Simulation summary

[PBEsol ΔSCF on r2SCAN geometries] orthorhombic Hf0.5Zr0.5O2 between W(001) electrodes with 6.0 more O per nm², Zr atom (bonded to 6 O at 2.04 to 2.25 Å; 3.4 Å from the defect's centre; 3.1 Å into the orthorhombic Hf0.5Zr0.5O2 from the electrode's outer plane that the polarization points towards) at C on O's site (in the electrode's outer plane that the polarization points towards) in a stack (remark: atoms' shifts narrowly missed their lab check; one small model of the interface; the stack has a lower, rebuilt form; atoms move off their sites; a final state screened by an electron from the metal, up to 1 eV under the poorly screened one; the oxide's binding energies are probably too high): EB^F(Zr 3d, solid) − EB^V(Zr 3d, ZrF4 gas) = -9.21 eV
[PBEsol ΔSCF on r2SCAN geometries] orthorhombic Hf0.5Zr0.5O2 between TiN(111) electrodes, Zr atom (bonded to 5 O at 2.17 to 2.34 Å; bonded to the added O; 2.5 Å into the orthorhombic Hf0.5Zr0.5O2 from the electrode's outer plane that the polarization points towards) at interstitial O (1.4 Å outside the electrode's outer plane that the polarization points towards) in a stack (remark: atoms' shifts narrowly missed their lab check; one small model of the interface; the stack's own moments are left out; a final state screened by an electron from the metal, up to 1 eV under the poorly screened one; the oxide's binding energies are probably too high): EB^F(Zr 3d, solid) − EB^V(Zr 3d, ZrF4 gas) = -10.77 eV